orthorhombic Hf0.5Zr0.5O2 between W(001) electrodes with 6.0 more O per nm², Hf atom (bonded to 6 O at 2.02 to 2.71 Å and 1 N at 2.14 Å; bonded to the added N; 3.0 Å into the orthorhombic Hf0.5Zr0.5O2 from the electrode's outer plane that the polarization points away from) at N on O's site (1.3 Å outside the electrode's outer plane that the polarization points away from) in a stack / r2SCAN ΔSCF (remark: atoms' shifts narrowly missed their lab check; one small model of the interface; the stack has a lower, rebuilt form; the oxide's binding energies are probably too high) / ΔBE (Hf 4f, Fermi-referenced solid minus vacuum-referenced HfF₄ gas): -8.95 eV
monoclinic HfO₂(010) film contacted on both sides by Pt(111), Hf atom (bonded to 5 O at 1.98 to 2.24 Å and 2 Pt at 3.03 to 3.06 Å; 3.6 Å from the defect's centre; 3.0 Å into the monoclinic HfO2(010) from the electrode's outer plane) at C on O's site (1.3 Å outside the electrode's outer plane) in a stack / PBEsol ΔSCF on r2SCAN geometries (remark: atoms' shifts narrowly missed their lab check; one small model of the interface; atoms move off their sites; the oxide's binding energies are probably too high) / ΔBE (Hf 4f, Fermi-referenced solid minus vacuum-referenced HfF₄ gas): -8.97 eV